[HSE06 on r²SCAN geometries] amorphous form of InGaZnO4, Zn atom (bonded to 4 O; to 5 O without the defect; 2.44 Å from the defect) at an O vacancy holding one H (charge +1; as H on metal; the missing O was bonded to 3 In and 1 Zn; nearest metals In at 2.1 Å, In at 2.3 Å, In at 2.4 Å, Zn at 2.4 Å and Zn at 3.0 Å) (remark: such values missed their lab check; a learned potential made the glass): C_Q(⁶⁷Zn) = 22.7 MHz